Relaxed structures from a DFT study of interstitial C near the interface of nitrided SiO2 on 4H-SiC(11-20)

They can include metastable forms and reference structures, such as a clean host or a free molecule. Learned potentials proposed many of the starting structures, and made any amorphous part.

A periodic cell (C69H4N12O60Si107, charge -1, net moment 1 μB), relaxed in r2SCAN:
252
Lattice="10.6618 0 0 0 10.0772 0 0.2082 1.0451 27.3764" pbc="T T T"
Si 2.623 0.154 0.584
C 2.712 2.123 0.56
Si 0.934 2.873 0.635
Si 8.004 0.398 0.725
Si 9.927 5.38 0.7
Si 6.184 7.814 0.708
C 6.29 9.688 0.706
Si 6.255 2.852 0.783
Si 4.576 5.282 0.779
Si 0.927 7.829 0.777
N 7.841 2.149 0.919
N 0.856 4.637 0.86
N 6.201 4.603 0.907
N 4.613 7.032 0.917
N 10.001 7.131 0.913
N 0.993 9.594 0.854
C 0.03 2.123 2.141
C 8.922 4.664 2.147
C 3.606 9.656 2.128
Si 0.065 0.234 2.171
Si 5.363 0.262 2.2
C 5.335 2.145 2.25
Si 3.569 2.739 2.198
Si 8.901 2.774 2.183
C 3.57 4.637 2.223
Si 1.806 5.268 2.204
Si 7.154 5.283 2.203
C 1.864 7.149 2.231
C 7.194 7.17 2.154
Si 3.634 7.75 2.211
Si 8.969 7.798 2.184
C 8.951 9.699 2.16
Si 2.709 0.217 3.709
Si 8.059 0.247 3.736
C 2.684 2.117 3.731
Si 0.908 2.75 3.725
Si 9.811 5.282 3.735
Si 6.289 7.798 3.732
C 0.929 9.685 3.744
C 6.276 9.691 3.731
C 8.052 2.149 3.758
Si 6.26 2.767 3.765
C 0.924 4.643 3.754
C 6.273 4.66 3.765
Si 4.483 5.273 3.762
C 4.508 7.174 3.77
C 9.821 7.183 3.756
Si 0.949 7.793 3.758
Si 0.052 0.241 5.283
Si 5.386 0.241 5.273
C 0.041 2.135 5.282
C 5.372 2.136 5.294
Si 3.591 2.752 5.276
Si 8.929 2.763 5.293
C 3.596 4.642 5.294
C 8.93 4.652 5.283
Si 1.819 5.274 5.286
Si 7.156 5.285 5.292
C 1.835 7.171 5.292
C 7.168 7.179 5.277
Si 3.612 7.798 5.29
Si 8.942 7.803 5.287
C 3.606 9.687 5.265
C 8.937 9.691 5.28
C 2.709 2.136 6.825
C 8.04 2.141 6.834
Si 0.933 2.76 6.819
Si 6.263 2.765 6.827
C 0.936 4.649 6.827
C 6.268 4.654 6.831
Si 4.49 5.28 6.826
Si 9.824 5.284 6.82
C 4.499 7.177 6.829
C 9.831 7.178 6.823
Si 0.946 7.801 6.823
Si 6.275 7.803 6.813
C 0.941 9.689 6.828
C 6.271 9.691 6.815
Si 2.717 10.32 6.815
Si 8.049 10.323 6.819
C 7.169 7.181 8.347
Si 5.384 10.325 8.35
C 5.375 2.143 8.36
C 10.709 2.139 8.362
Si 3.599 2.764 8.366
Si 8.932 2.764 8.37
C 3.603 4.653 8.364
C 8.936 4.652 8.362
Si 1.827 5.284 8.359
Si 7.161 5.288 8.361
C 1.838 7.178 8.354
Si 3.613 7.805 8.363
Si 8.945 7.804 8.354
C 3.607 9.694 8.359
C 8.941 9.693 8.358
Si 10.717 10.322 8.37
C 2.709 2.142 9.916
C 8.04 2.143 9.913
Si 0.93 2.761 9.903
Si 6.264 2.771 9.893
C 0.938 4.651 9.897
C 6.273 4.659 9.9
Si 4.498 5.289 9.896
Si 9.823 5.282 9.9
C 4.511 7.185 9.9
C 9.84 7.178 9.887
Si 0.956 7.803 9.889
Si 6.287 7.809 9.883
C 0.947 9.692 9.92
C 6.278 9.697 9.881
Si 2.723 10.323 9.908
Si 8.056 10.326 9.899
C 10.705 2.139 11.44
C 5.381 2.157 11.426
C 3.621 4.666 11.434
C 8.926 4.65 11.447
Si 1.835 5.278 11.426
Si 7.153 5.295 11.437
C 1.853 7.184 11.411
C 7.182 7.192 11.412
Si 3.634 7.809 11.443
Si 8.969 7.809 11.422
C 8.944 9.701 11.438
Si 5.401 10.332 11.414
Si 3.593 2.774 11.458
Si 8.92 2.756 11.463
C 3.614 9.706 11.454
Si 10.722 10.318 11.472
C 8.02 2.137 13.041
C 2.669 2.156 13.041
Si 0.894 2.735 13.006
Si 6.252 2.782 12.982
C 0.935 4.638 12.973
C 6.27 4.673 13.018
Si 4.485 5.3 12.995
Si 9.848 5.295 12.958
C 4.559 7.183 13.005
C 9.894 7.182 12.952
Si 1.001 7.801 12.969
Si 6.325 7.809 12.97
C 6.297 9.704 12.951
Si 2.713 10.348 13.007
Si 8.073 10.309 13.007
C 0.958 9.69 13.072
N 2.023 7.119 14.233
N 10.575 2.023 14.314
N 5.228 2.154 14.261
N 3.496 4.637 14.309
N 7.331 7.153 14.269
N 9.017 9.592 14.338
Si 1.888 5.383 14.408
Si 8.945 7.83 14.432
Si 5.363 10.467 14.381
Si 8.993 2.781 14.537
Si 3.645 2.885 14.474
C 9.003 4.683 14.546
Si 7.246 5.395 14.468
Si 3.601 7.83 14.472
C 3.663 9.697 14.485
Si 10.602 10.349 14.55
H 3.15 10.045 15.393
O 6.392 10.14 15.576
O 0.926 5.165 15.723
O 9.653 7.124 15.74
H 8.417 2.283 15.803
O 6.467 4.962 15.813
Si 9.987 5.513 15.924
O 4.22 7.313 15.879
O 3.142 2.534 15.998
O 0.448 9.937 16.057
O 4.166 4.685 17.122
Si 5.743 5.064 17.239
Si 6.437 10.021 17.163
Si 3.352 3.323 17.423
O 9.554 5.064 17.41
Si 4.639 7.615 17.412
O 5.158 9.134 17.578
O 7.797 9.318 17.612
Si 0.559 10.058 17.688
O 6.455 1.419 17.771
O 5.824 6.577 17.787
O 0.357 1.529 18.078
O 1.934 3.595 18.11
O 6.423 4.005 18.241
O 2.038 9.607 18.164
O 3.384 7.416 18.399
O 4.252 2.492 18.492
O 10.132 9.208 18.548
Si 5.858 2.567 18.712
Si 0.947 2.692 19.025
Si 9.908 5.084 18.998
Si 8.583 9.299 19.026
O 0.436 6.143 19.275
Si 2.759 8.639 19.263
O 10.358 3.601 19.467
O 7.999 8.046 19.847
O 8.618 5.506 19.887
O 8.294 10.617 19.934
O 4.009 9.35 20.003
O 6.33 2.339 20.22
O 1.783 2.102 20.27
O 1.694 8.158 20.352
Si 0.79 6.859 20.731
Si 8.497 6.846 20.81
Si 7.228 1.212 20.965
O 9.968 7.291 21.31
O 6.164 10.155 21.444
Si 4.576 9.786 21.45
O 3.744 1.037 21.81
Si 2.324 1.792 21.753
O 7.489 6.615 22.046
O 8.065 1.958 22.131
C 1.46 5.847 22.078
O 1.176 0.894 22.473
O 2.673 5.836 22.507
O 4.303 8.599 22.505
O 2.589 3.111 22.638
O 9.648 4.145 22.648
O 6.98 4.201 22.939
Si 8.323 3.287 23.042
Si 0.216 5.114 23.237
Si 6.834 5.781 23.288
O 5.31 6.294 23.54
Si 4.904 7.852 23.802
O 10.181 6.299 24.092
O 6.35 8.534 24.052
Si 1.037 10.79 24.074
Si 2.295 3.354 24.207
O 1.054 4.341 24.403
O 10.142 10.731 24.448
O 1.854 9.491 24.541
O 8.563 2.782 24.576
O 7.651 5.96 24.689
O 1.762 1.944 24.829
O 7.557 10.509 25.011
O 3.594 3.739 25.085
O 3.993 8.189 25.118
O 8.852 8.233 25.058
Si 8.887 1.328 25.187
Si 9.056 6.628 25.151
Si 7.401 8.92 25.181
Si 2.834 9.12 25.764
Si 4.032 3.99 26.606
O 9.444 6.113 26.644
O 6.876 8.4 26.619
O 3.379 10.443 26.62
O 9.155 1.313 26.781
O 5.585 3.471 26.836
H 0.384 3.595 26.793
O 1.892 8.327 26.823
O 4.102 5.616 26.852
H 5.962 11.078 27.189

A periodic cell (C69H4N12O60Si107), relaxed in r2SCAN:
252
Lattice="10.6618 0 0 0 10.0772 0 0.2082 1.0451 27.3764" pbc="T T T"
Si 2.644 0.188 0.598
C 2.736 2.155 0.572
Si 0.96 2.9 0.639
Si 8.019 0.426 0.74
Si 9.956 5.404 0.688
Si 6.216 7.84 0.713
C 6.31 9.713 0.706
Si 6.28 2.881 0.801
Si 4.607 5.321 0.807
Si 0.939 7.864 0.764
N 7.861 2.176 0.921
N 6.226 4.632 0.915
N 0.884 4.662 0.855
N 4.641 7.069 0.915
N 10.014 7.155 0.901
N 1.011 9.628 0.85
C 0.049 2.147 2.134
C 8.944 4.687 2.134
C 3.624 9.681 2.131
Si 0.081 0.258 2.172
Si 5.381 0.284 2.204
Si 3.591 2.766 2.215
Si 8.92 2.798 2.185
C 3.592 4.664 2.236
Si 1.827 5.293 2.207
Si 7.177 5.307 2.212
C 1.882 7.175 2.213
C 7.214 7.193 2.16
Si 3.654 7.777 2.212
Si 8.987 7.818 2.186
C 8.968 9.72 2.163
C 5.355 2.167 2.255
Si 2.723 0.236 3.714
Si 8.074 0.265 3.74
C 2.698 2.135 3.733
Si 0.924 2.769 3.725
Si 9.829 5.3 3.733
Si 6.303 7.817 3.738
C 0.943 9.704 3.74
C 6.29 9.709 3.732
C 8.069 2.168 3.756
Si 6.277 2.785 3.772
C 0.941 4.662 3.751
C 6.291 4.679 3.769
Si 4.5 5.293 3.775
C 4.522 7.194 3.771
C 9.838 7.201 3.753
Si 0.964 7.811 3.753
Si 0.064 0.253 5.283
Si 5.397 0.253 5.275
C 0.053 2.147 5.276
C 5.384 2.148 5.293
Si 3.603 2.765 5.281
Si 8.942 2.776 5.294
C 3.607 4.654 5.298
C 8.943 4.665 5.278
Si 1.83 5.287 5.289
Si 7.169 5.298 5.298
C 1.845 7.184 5.288
C 7.179 7.192 5.28
Si 3.623 7.811 5.294
Si 8.954 7.814 5.289
C 3.617 9.7 5.266
C 8.948 9.703 5.28
C 2.717 2.143 6.823
C 8.049 2.148 6.83
Si 0.941 2.767 6.819
Si 6.272 2.772 6.828
C 0.943 4.656 6.826
C 6.276 4.661 6.832
Si 4.498 5.288 6.832
Si 9.832 5.291 6.821
C 4.506 7.184 6.83
C 9.838 7.185 6.824
Si 0.952 7.807 6.822
Si 6.282 7.81 6.816
C 0.949 9.696 6.826
C 6.279 9.698 6.814
Si 2.723 10.327 6.815
Si 8.056 10.331 6.82
C 7.171 7.182 8.349
Si 5.387 10.328 8.35
C 5.38 2.144 8.357
C 10.713 2.14 8.358
Si 3.604 2.766 8.367
Si 8.936 2.765 8.369
C 3.606 4.655 8.365
C 8.939 4.654 8.359
Si 1.83 5.285 8.362
Si 7.164 5.289 8.365
C 1.84 7.179 8.353
Si 3.615 7.806 8.365
Si 8.947 7.805 8.357
C 3.61 9.696 8.358
C 8.944 9.694 8.358
Si 10.72 10.324 8.368
C 2.709 2.138 9.911
C 8.041 2.139 9.909
Si 0.93 2.757 9.903
Si 6.264 2.767 9.892
C 0.936 4.646 9.896
C 6.271 4.656 9.9
Si 4.496 5.285 9.899
Si 9.822 5.278 9.9
C 4.509 7.181 9.901
C 9.838 7.174 9.889
Si 0.954 7.797 9.889
Si 6.285 7.805 9.885
C 0.945 9.687 9.917
C 6.277 9.692 9.879
Si 2.721 10.32 9.906
Si 8.054 10.322 9.897
C 5.378 2.148 11.421
C 10.7 2.128 11.439
C 8.92 4.64 11.444
C 3.615 4.656 11.434
Si 1.829 5.266 11.429
Si 7.147 5.287 11.44
C 1.846 7.173 11.411
C 7.175 7.183 11.414
Si 3.627 7.799 11.443
Si 8.962 7.799 11.424
C 8.937 9.691 11.437
Si 5.395 10.324 11.41
Si 8.917 2.746 11.461
Si 3.589 2.765 11.454
C 3.608 9.696 11.451
Si 10.714 10.308 11.467
C 6.286 9.69 12.949
C 2.661 2.14 13.034
C 8.014 2.122 13.037
Si 0.885 2.715 13.01
Si 6.246 2.769 12.979
C 0.924 4.62 12.976
C 6.259 4.658 13.018
Si 4.474 5.286 12.996
Si 9.836 5.279 12.957
C 4.548 7.169 13.004
C 9.883 7.166 12.956
Si 0.99 7.783 12.966
Si 6.313 7.795 12.972
Si 2.7 10.333 12.999
Si 8.062 10.295 13.003
C 0.946 9.671 13.06
N 2.007 7.1 14.232
N 10.57 1.989 14.324
N 5.219 2.138 14.253
N 3.484 4.619 14.311
N 7.314 7.133 14.273
N 8.997 9.572 14.338
Si 1.874 5.366 14.41
Si 8.926 7.81 14.434
Si 5.34 10.451 14.368
Si 8.985 2.754 14.537
Si 3.637 2.866 14.464
C 8.986 4.659 14.541
Si 7.227 5.374 14.471
Si 3.583 7.815 14.464
C 3.643 9.68 14.476
Si 10.592 10.307 14.541
H 3.131 10.033 15.382
O 6.335 10.11 15.583
O 0.906 5.151 15.727
O 9.626 7.099 15.748
H 8.401 2.262 15.803
O 6.44 4.936 15.817
Si 9.964 5.489 15.909
O 4.192 7.29 15.874
O 3.137 2.494 15.987
O 0.443 9.792 16.027
O 4.117 4.654 17.126
Si 5.699 5.032 17.234
Si 6.354 9.996 17.165
Si 3.304 3.288 17.41
O 9.507 5.024 17.391
Si 4.593 7.575 17.41
O 5.086 9.102 17.603
O 7.724 9.3 17.596
Si 0.472 9.928 17.658
O 6.371 1.386 17.789
O 5.782 6.544 17.789
O 0.234 1.426 17.919
O 1.846 3.515 18.042
O 6.37 3.975 18.248
O 1.9 9.465 18.271
O 3.33 7.325 18.386
O 4.18 2.479 18.517
O 10.039 9.109 18.548
Si 5.789 2.546 18.725
Si 0.837 2.565 18.876
Si 9.833 4.974 18.972
Si 8.488 9.241 19.01
O 0.396 5.992 19.298
Si 2.688 8.486 19.305
O 10.275 3.475 19.403
O 7.856 7.977 19.793
O 8.58 5.441 19.895
O 3.929 9.215 20.041
O 8.23 10.544 19.952
O 1.664 1.832 20.053
O 6.279 2.305 20.229
O 1.729 7.884 20.467
Si 0.622 6.746 20.716
Si 8.393 6.811 20.763
Si 7.168 1.17 20.964
O 9.862 7.348 21.225
O 6.093 10.121 21.45
Si 2.257 1.733 21.538
Si 4.524 9.695 21.459
O 3.62 4.123 21.694
O 3.626 0.913 21.806
O 1.002 5.667 21.869
O 7.43 6.573 22.03
O 8.014 1.921 22.131
C 2.923 3.334 22.31
O 1.096 1.029 22.437
O 4.305 8.517 22.54
O 9.609 4.117 22.588
Si 8.286 3.248 23.03
O 6.952 4.174 22.966
Si 10.801 5.104 23.123
Si 6.822 5.756 23.308
O 5.31 6.29 23.62
Si 4.954 7.868 23.866
O 10.215 6.308 23.999
Si 1.111 10.872 24.038
Si 2.463 3.441 24.149
O 1.162 4.389 24.135
O 6.401 8.542 24.065
O 1.959 9.578 24.468
O 10.255 10.799 24.529
O 8.605 2.79 24.558
O 1.915 2.028 24.709
O 7.712 5.949 24.66
O 8.909 8.231 25.017
O 7.642 10.514 24.984
O 3.647 3.888 25.12
Si 9.111 6.631 25.113
Si 8.947 1.354 25.208
O 4.029 8.228 25.158
Si 7.468 8.932 25.187
Si 2.86 9.185 25.756
O 9.538 6.125 26.592
O 6.949 8.428 26.628
O 3.396 10.5 26.616
Si 4.065 4.047 26.659
O 9.176 1.35 26.799
O 5.611 3.51 26.848
H 0.439 3.629 26.771
O 1.873 8.398 26.773
O 4.124 5.672 26.881
H 5.98 11.104 27.189

A periodic cell (C69H4N12O60Si107, charge +1, net moment 1 μB), relaxed in r2SCAN:
252
Lattice="10.6618 0 0 0 10.0772 0 0.2082 1.0451 27.3764" pbc="T T T"
Si 2.644 0.178 0.601
C 2.736 2.147 0.567
Si 0.96 2.897 0.642
Si 8.018 0.419 0.739
Si 9.956 5.399 0.688
Si 6.215 7.834 0.711
C 6.31 9.707 0.701
Si 6.285 2.875 0.799
N 0.885 4.657 0.849
Si 4.607 5.315 0.803
Si 0.936 7.856 0.766
N 1.011 9.621 0.844
N 7.864 2.169 0.915
N 6.226 4.626 0.907
N 4.638 7.063 0.906
N 10.012 7.15 0.896
C 0.05 2.141 2.129
C 8.944 4.682 2.129
C 3.625 9.674 2.127
Si 0.081 0.252 2.17
Si 5.382 0.278 2.201
C 5.356 2.161 2.25
Si 3.594 2.761 2.216
Si 8.921 2.793 2.182
C 3.592 4.658 2.229
Si 1.827 5.288 2.205
Si 7.177 5.302 2.208
C 1.882 7.169 2.211
C 7.213 7.187 2.155
Si 3.654 7.77 2.209
Si 8.986 7.813 2.183
C 8.969 9.714 2.159
Si 2.724 0.231 3.712
Si 8.075 0.26 3.736
C 2.699 2.13 3.729
Si 0.924 2.765 3.724
C 0.941 4.658 3.747
Si 9.829 5.296 3.731
C 9.837 7.196 3.749
Si 6.304 7.812 3.735
C 0.944 9.699 3.736
C 6.291 9.704 3.728
C 8.071 2.163 3.752
Si 6.279 2.78 3.769
C 6.292 4.674 3.764
Si 4.501 5.288 3.772
C 4.522 7.188 3.767
Si 0.963 7.806 3.752
Si 0.064 0.249 5.28
Si 5.397 0.25 5.272
C 0.054 2.143 5.273
C 5.385 2.145 5.289
Si 3.603 2.762 5.279
Si 8.942 2.772 5.291
C 3.608 4.651 5.294
C 8.944 4.661 5.274
Si 1.83 5.283 5.287
Si 7.168 5.295 5.295
C 1.845 7.18 5.285
C 7.179 7.188 5.276
Si 3.624 7.807 5.291
Si 8.954 7.811 5.286
C 3.617 9.696 5.263
C 8.949 9.698 5.277
C 2.718 2.14 6.82
C 8.05 2.145 6.827
Si 0.94 2.765 6.817
Si 6.271 2.77 6.826
C 0.944 4.653 6.823
C 6.277 4.658 6.828
Si 4.497 5.285 6.83
Si 9.831 5.289 6.819
C 4.506 7.181 6.828
C 9.838 7.182 6.821
Si 0.953 7.805 6.82
Si 6.283 7.808 6.814
C 0.949 9.693 6.823
C 6.279 9.695 6.811
Si 2.724 10.325 6.813
Si 8.057 10.328 6.817
C 7.171 7.18 8.347
Si 5.388 10.326 8.348
C 5.38 2.142 8.354
C 10.713 2.138 8.356
Si 3.603 2.765 8.366
Si 8.935 2.764 8.368
C 3.607 4.653 8.363
C 8.939 4.652 8.357
Si 1.829 5.283 8.36
Si 7.163 5.288 8.363
C 1.839 7.177 8.352
Si 3.615 7.805 8.364
Si 8.948 7.803 8.355
C 3.61 9.694 8.356
C 8.944 9.692 8.355
Si 10.721 10.322 8.367
C 2.71 2.137 9.91
C 8.041 2.138 9.907
Si 0.929 2.756 9.902
Si 6.263 2.766 9.891
C 0.936 4.645 9.895
C 6.271 4.654 9.897
Si 4.495 5.284 9.898
Si 9.82 5.277 9.899
C 4.508 7.18 9.902
C 9.838 7.172 9.887
Si 0.954 7.797 9.889
Si 6.286 7.804 9.884
C 0.945 9.686 9.916
C 6.276 9.691 9.877
Si 2.721 10.319 9.905
Si 8.054 10.322 9.896
C 5.378 2.148 11.42
C 10.7 2.129 11.438
C 8.92 4.64 11.441
C 3.615 4.657 11.434
Si 1.828 5.267 11.428
Si 7.146 5.287 11.438
C 1.846 7.173 11.411
C 7.175 7.183 11.414
Si 3.627 7.799 11.445
Si 8.962 7.8 11.423
C 8.937 9.691 11.436
Si 5.395 10.324 11.41
Si 8.916 2.746 11.46
Si 3.588 2.765 11.454
C 3.608 9.696 11.451
Si 10.714 10.308 11.467
C 6.286 9.691 12.948
C 2.661 2.141 13.034
C 8.014 2.123 13.036
Si 0.885 2.717 13.009
Si 6.246 2.769 12.978
C 0.924 4.622 12.975
C 6.259 4.659 13.016
Si 4.474 5.288 12.997
Si 9.836 5.28 12.953
C 4.548 7.17 13.009
C 9.883 7.167 12.955
Si 0.99 7.784 12.967
Si 6.313 7.796 12.972
Si 2.699 10.334 12.998
Si 8.062 10.296 13.003
C 0.945 9.672 13.062
N 2.006 7.102 14.235
N 10.57 1.993 14.324
N 5.22 2.139 14.254
N 3.485 4.621 14.313
N 7.314 7.135 14.273
N 8.998 9.574 14.339
Si 1.874 5.367 14.409
Si 8.927 7.812 14.433
Si 5.338 10.452 14.365
Si 8.984 2.757 14.534
Si 3.638 2.868 14.462
C 8.986 4.661 14.536
Si 7.229 5.376 14.465
Si 3.582 7.818 14.469
C 3.641 9.683 14.476
Si 10.59 10.313 14.54
H 3.131 10.038 15.381
O 6.329 10.105 15.584
O 0.907 5.15 15.728
O 9.629 7.103 15.748
H 8.401 2.265 15.802
O 6.447 4.935 15.814
Si 9.964 5.491 15.9
O 4.181 7.305 15.891
O 3.14 2.5 15.99
O 0.439 9.815 16.037
O 4.127 4.667 17.13
Si 5.711 5.04 17.229
Si 6.359 10.001 17.163
Si 3.313 3.301 17.402
O 9.503 5.023 17.383
Si 4.606 7.583 17.418
O 5.099 9.108 17.629
O 7.735 9.312 17.59
Si 0.477 9.935 17.662
O 6.374 1.393 17.787
O 5.796 6.551 17.789
O 0.257 1.429 17.966
O 1.859 3.537 18.05
O 6.377 3.984 18.252
O 1.906 9.47 18.275
O 3.361 7.333 18.423
O 4.181 2.497 18.527
O 10.047 9.117 18.559
Si 5.795 2.554 18.716
Si 0.844 2.602 18.879
Si 9.827 4.994 18.959
Si 8.493 9.253 19.004
O 0.389 6.019 19.281
Si 2.692 8.498 19.31
O 10.283 3.504 19.414
O 7.858 7.997 19.8
O 8.577 5.457 19.888
O 8.234 10.56 19.945
O 1.69 1.925 20.1
O 3.898 9.277 20.061
O 6.265 2.31 20.231
O 1.733 7.896 20.476
Si 0.617 6.761 20.701
Si 8.39 6.823 20.759
Si 7.173 1.182 20.954
O 9.862 7.347 21.236
Si 4.542 9.704 21.469
O 6.102 10.131 21.456
Si 2.259 1.674 21.552
O 3.645 4.095 21.81
O 1.007 5.661 21.844
O 3.655 0.95 21.85
O 7.426 6.578 22.023
O 8.015 1.93 22.123
C 2.947 3.317 22.371
O 1.097 1.042 22.462
O 4.301 8.528 22.541
O 9.598 4.126 22.578
Si 8.276 3.253 23.026
O 6.94 4.177 22.96
Si 10.781 5.124 23.091
Si 6.825 5.763 23.302
O 5.301 6.283 23.601
Si 4.952 7.863 23.864
O 10.226 6.31 23.999
O 1.168 4.388 24.077
O 6.402 8.526 24.056
Si 1.077 10.834 24.065
Si 2.406 3.415 24.247
O 8.606 2.789 24.548
O 1.956 9.563 24.467
O 10.218 10.773 24.51
O 7.718 5.949 24.649
O 1.862 2.005 24.747
O 8.907 8.234 25.009
O 7.615 10.512 24.975
O 3.643 3.86 25.121
Si 9.114 6.636 25.114
Si 8.919 1.349 25.205
O 4.024 8.216 25.151
Si 7.46 8.928 25.185
Si 2.862 9.172 25.765
O 9.543 6.122 26.585
O 6.943 8.419 26.621
O 3.392 10.496 26.605
Si 4.074 4.036 26.676
O 9.169 1.341 26.788
O 5.617 3.501 26.84
H 0.448 3.626 26.765
O 1.868 8.387 26.77
O 4.126 5.661 26.87
H 5.98 11.099 27.186
